amorphous SiO2 with 4.1 OH/nm², dichlorobis(cyclopentadienyl)hafnium adsorbed on a full inhibitor layer of (dimethylamino)trimethylsilane (bound by SiMe3(NMe2) + H* → SiC3H9* + C2H7N; 2.8 per nm²), 1.45 nm² cell by transition-state theory on r²SCAN+rVV10 (remark: not checked against measurements; one patch of a glass that a learned potential made; the slab has a lower form; with estimated vibrations) → Arrhenius activation energy of molecular desorption (250 °C) 0.52 eV, log10 of the prefactor of molecular desorption in s⁻¹ (250 °C) 17.6, log10 of the rate constant of molecular desorption in s⁻¹ (150 °C) 11.5, log10 of the rate constant of molecular desorption in s⁻¹ (250 °C) 12.7
amorphous Al2O3 with 7.2 OH/nm², MoO2Cl2 adsorbed on a full inhibitor layer of chlorotrimethylsilane (bound by SiMe3Cl + H* → SiC3H9* + HCl; 2.7 per nm²), less one molecule per cell,, 1.11 nm² cell by transition-state theory on HSE06-D3(BJ)//r²SCAN+rVV10 (remark: not checked against measurements; one patch of a glass that a learned potential made; the slab has a lower form; with estimated vibrations) → Arrhenius activation energy of molecular desorption (400 °C) 1.18 eV, log10 of the rate constant of molecular desorption in s⁻¹ (250 °C) 6.4, log10 of the rate constant of molecular desorption in s⁻¹ (400 °C) 9.0, log10 of the rate constant of molecular desorption in s⁻¹ (550 °C) 10.6
bare (110) face of tungsten, MoCl5 adsorbed on a full inhibitor layer of ethanethiol (bound by EtSH → C2H5S* + ½ H2; 6.1 per nm²), less one molecule per cell,, 1.48 nm² cell by transition-state theory on r²SCAN+rVV10 (remark: not checked against measurements; the inhibitors move aside, over an unknown barrier; with estimated vibrations) → Arrhenius activation energy of molecular desorption (400 °C) 4.29 eV, log10 of the prefactor of molecular desorption in s⁻¹ (400 °C) 18.7, log10 of the rate constant of molecular desorption in s⁻¹ (250 °C) -22.6, log10 of the rate constant of molecular desorption in s⁻¹ (400 °C) -13.4, log10 of the rate constant of molecular desorption in s⁻¹ (550 °C) -7.6
amorphous HfO2 with 6.7 OH per nm², HfCl4 adsorbed, 1.19 nm² cell by transition-state theory on optB88-vdW//r²SCAN+rVV10 (remark: not checked against measurements; one patch of a glass that a learned potential made) → Arrhenius activation energy of molecular desorption (250 °C) 2.48 eV, log10 of the rate constant of molecular desorption in s⁻¹ (150 °C) -11.9, log10 of the rate constant of molecular desorption in s⁻¹ (250 °C) -6.3, log10 of the rate constant of molecular desorption in s⁻¹ (350 °C) -2.5, log10 of the rate constant of molecular desorption in s⁻¹ (450 °C) 0.3
bare Ru(0001), RuO4 adsorbed on a full inhibitor layer of C6H6 (bound by C6H6 → C6H6*; 2.5 per nm²), 1.57 nm² cell by transition-state theory on optB88-vdW//r²SCAN+rVV10 (remark: not checked against measurements; with estimated vibrations) → Arrhenius activation energy of molecular desorption (250 °C) 1.66 eV, log10 of the rate constant of molecular desorption in s⁻¹ (150 °C) -2.6, log10 of the rate constant of molecular desorption in s⁻¹ (250 °C) 1.2, log10 of the rate constant of molecular desorption in s⁻¹ (350 °C) 3.8
amorphous TiO2 with 4.1 OH/nm², HfCl4 adsorbed on a full inhibitor layer of bis(dimethylamino)dimethylsilane (bound by SiMe2(NMe2)2 + H* → SiC4H12N* + C2H7N; 2.0 per nm²), less one molecule per cell,, 1.46 nm² cell by transition-state theory on rev-vdW-DF2//r²SCAN+rVV10 (remark: not checked against measurements; one patch of a glass that a learned potential made; with estimated vibrations) → Arrhenius activation energy of molecular desorption (250 °C) 1.52 eV, log10 of the rate constant of molecular desorption in s⁻¹ (150 °C) -0.3, log10 of the rate constant of molecular desorption in s⁻¹ (250 °C) 3.2, log10 of the rate constant of molecular desorption in s⁻¹ (350 °C) 5.5
bare (110) face of molybdenum, dicarbonyl(methylcyclopentadienyl)(nitrosyl)molybdenum adsorbed on a full inhibitor layer of acetic acid (bound by AcOH → C2H3O* + O* + ½ H2; 3.9 per nm²), less one molecule per cell,, 1.54 nm² cell by transition-state theory on rev-vdW-DF2//r²SCAN+rVV10 (remark: not checked against measurements; with estimated vibrations) → Arrhenius activation energy of molecular desorption (250 °C) 2.27 eV, log10 of the rate constant of molecular desorption in s⁻¹ (150 °C) -5.7, log10 of the rate constant of molecular desorption in s⁻¹ (250 °C) -0.5, log10 of the rate constant of molecular desorption in s⁻¹ (350 °C) 3.0
amorphous Si3N4 with 4.3 NH2 and 4.3 NH per nm², ethanol adsorbed, 1.16 nm² cell by transition-state theory on rev-vdW-DF2//r²SCAN+rVV10 (remark: not checked against measurements; one patch of a glass that a learned potential made; the slab has a lower form) → Arrhenius activation energy of molecular desorption (250 °C) 0.71 eV, log10 of the rate constant of molecular desorption in s⁻¹ (150 °C) 8.1, log10 of the rate constant of molecular desorption in s⁻¹ (250 °C) 9.7, log10 of the rate constant of molecular desorption in s⁻¹ (350 °C) 10.8, log10 of the rate constant of molecular desorption in s⁻¹ (450 °C) 11.6
bare TiN(100) surface, tricarbonyl(1,3-cyclohexadiene)ruthenium adsorbed, 1.16 nm² cell by transition-state theory on optB88-vdW//r²SCAN+rVV10 (remark: not checked against measurements) → Arrhenius activation energy of molecular desorption (250 °C) 1.29 eV, log10 of the rate constant of molecular desorption in s⁻¹ (150 °C) 4.9, log10 of the rate constant of molecular desorption in s⁻¹ (250 °C) 7.9, log10 of the rate constant of molecular desorption in s⁻¹ (350 °C) 9.9, log10 of the rate constant of molecular desorption in s⁻¹ (450 °C) 11.3